Calculated properties

Calculations on the (100) surface plane of molybdenum cobalt phosphide (MoCoP) (Pnma, no. 62) (8.6 Å thick layer) with r²SCAN yield a surface energy of 3.07 J/m².
Calculations on the (100) surface plane of intermetallic Ir₃Zn₇ (C2/m, no. 12) (6.7 Å thick layer) with BEEF-vdW (remark: doubtful: it includes the strain energy of another functional's geometry) yield a surface energy of 1.59 J/m².
With vdW-DF, we obtain for the (110) surface plane of intermetallic Co₄ZnAl₅ (P4/mmm, no. 123) (6.0 Å thick layer) (remark: doubtful: it includes the strain energy of another functional's geometry) a surface energy of 1.62 J/m².
Calculations on the (010) surface plane of Ca₆SeTe₅ (C2/m, no. 12) (19.8 Å thick layer) with vdW-DF3-opt2 (remark: doubtful: it includes the strain energy of another functional's geometry) yield a surface energy of 0.75 J/m².
Calculations on the (010) surface of BaCaZn (C2/m) (6.7 Å film) with r2SCAN+SOC (remark: doubtful: it includes the strain energy of another functional's geometry) yield a surface energy of 0.45 J/m².
Calculations on the (110) surface plane of intermetallic Au₂AgAl (P4/mmm, no. 123) (8.7 Å thick layer) with r2SCAN+D3(BJ) yield a surface energy of 1.32 J/m².
Calculations on the (001) surface plane of intermetallic Sr₂Pb (Pnma, no. 62) (20.2 Å thick layer) with GGA-PBEsol yield a surface energy of 0.56 J/m².
With HSE, we obtain for the (001) surface plane of intermetallic ScHfZr₂ (Pnma, no. 62) (19.2 Å thick layer) (remark: doubtful: it includes the strain energy of another functional's geometry) a surface energy of 1.85 J/m².
With SOGGA, we obtain for the (110) surface plane of intermetallic Sc₃Ru₂Al (P4/mmm, no. 123) (4.6 Å thick layer) (remark: doubtful: it includes the strain energy of another functional's geometry) a surface energy of 1.87 J/m².
With SevenNet-l3i5 (machine-learned potential), we obtain for the (010) surface of CaYO2Cl (C2/m) (3.9 Å film) a surface energy of 0.66 J/m².
With PET-OMAD-S (machine-learned potential), we obtain for the (0001) surface plane of beryllia (P6₃/m, no. 176) (6.9 Å thick layer) a surface energy of 1.29 J/m².
Calculations on the (112̄0) surface plane of ordered Hf₀.₂₅Ti₀.₇₅As₀.₅P₀.₅ (P3m1, no. 156) (3.6 Å thick layer) with GGA-PBEsol yield a surface energy of 1.43 J/m².
With r2SCAN+SOC, we obtain for the (10-10) surface of V3Mo3Sb2 (R32) (10.1 Å film) (remark: doubtful: it includes the strain energy of another functional's geometry) a surface energy of 2.12 J/m².
Calculations on the (010) surface plane of titanium vanadium oxide (TiVO₄) (P2₁/m, no. 11) (9.2 Å thick layer) with LDA+U (remark: doubtful: it includes the strain energy of another functional's geometry) yield a surface energy of 0.77 J/m².
Calculations on the (100) surface plane of Sc₅SiTe₄ (I4/m, no. 87) (9.1 Å thick layer) with r²SCAN yield a surface energy of 0.85 J/m².
With DFT-LDA, we obtain for the (101) surface plane of intermetallic RhGa₄ (P4̄2₁c, no. 114) (7.9 Å thick layer) (remark: doubtful: it includes the strain energy of another functional's geometry) a surface energy of 0.67 J/m².
Calculations on the (001) surface plane of magnesium tungsten oxide (Mg₃WO₆) (P2₁/c, no. 14) (11.3 Å thick layer) with GGA-PBEsol yield a surface energy of 1.24 J/m².
With PBEsol+SOC, we obtain for the (0001) surface of Ru3Co (P63/mmc) (4.2 Å film) a surface energy of 2.81 J/m².
With r²SCAN, we obtain for the (112̄0) surface plane of intermetallic Sc₂HfIr₂ (P3̄m1, no. 164) (8.9 Å thick layer) a surface energy of 1.81 J/m².
Calculations on the (100) surface plane of intermetallic SrAu₄ZnIn (I4̄m2, no. 119) (10.6 Å thick layer) with PET-OMAD-S (machine-learned potential) yield a surface energy of 0.94 J/m².
With PET-OMat-S (machine-learned potential), we obtain for the (101̄0) surface plane of stage-1 LiC₆ (7.5 Å thick layer) a surface energy of 3.79 J/m².
Calculations on the (001) surface plane of hafnium platinum germanide (HfPtGe) (Pnma, no. 62) (11.5 Å thick layer) with HSE (remark: doubtful: it includes the strain energy of another functional's geometry) yield a surface energy of 2.33 J/m².
Calculations on the (001) surface plane of intermetallic Ta₆WMo₅ (Immm, no. 71) (20.3 Å thick layer) with BEEF-vdW (remark: doubtful: it includes the strain energy of another functional's geometry) yield a surface energy of 2.80 J/m².
Calculations on the (111) surface of Rh3Sn (Pm-3m) (6.8 Å film) with rev-vdW-DF2 (remark: doubtful: it includes the strain energy of another functional's geometry) yield a surface energy of 1.61 J/m².